Computed values

HSE predicts that a neutral vacancy on the calcium sublattice in CaGeIr2Si [#129] (relative to the pure elements, supercell of 30 atoms) (remark: doubtful: it includes the strain energy of another functional's geometry) has a defect formation energy of 3.46 eV. r2SCAN+D3(BJ) predicts that vanadium replacing gallium in wurtzite gallium phosphide [#186] (1 of 18 replaced) has a total magnetization of the cell of 2 Bohr magnetons and a max. atomic spin moment ms of 1.761 Bohr magnetons. GFN1-xTB (tight binding) gives O5Ti4 [#87] a DOS within ~0.4 eV of EF of 2.132 states/eV per atom. MACE-MPA-0 (machine-learned potential) gives neutral nickel on the cobalt site in CoNi2Pd [#8] (relative to the pure elements, supercell of 36 atoms) a defect formation energy of 0.11 eV. r2SCAN+SOC gives Hf4N5Ti(001) surface [#87] (8.9 Å thick film) a DOS within ~0.2 eV of EF of 0.381 states/eV per atom. r²SCAN predicts that NbRh(010) surface [#11] (13.6 Å thick film) has a DOS within ~0.2 eV of EF of 0.894 states/eV per atom. HSE predicts that a neutral W-on-Co antisite (next to 2 Co, 6 Rh, 2 Ti and 2 W) in TiWRh3Co3 [P-4m2] (32-atom cell, from the pure elements) (remark: doubtful: it includes the strain energy of another functional's geometry) has a defect formation energy of 0.45 eV. r²SCAN predicts that Ir2MgO6 [#136] has an a-axis length of 4.520 Å and a lattice constant c of 9.276 Å.